With RPBE//rev-vdW-DF2, we obtain for B–N bond cleavage in adsorbed BN on Ru(0001), leaving B* and N* (remark: not checked against measurements) a ΔE_rxn (species adsorbed separately) of -0.30 eV.
With rev-vdW-DF2, we obtain for the reaction Mo(CH2CHCH2)(Cp)* → Mo(CH2CHCH2)* + (Cp)* on Mo(110) (remark: this method puts whole depositions too far uphill) a ΔE_rxn (species adsorbed separately) of -0.17 eV.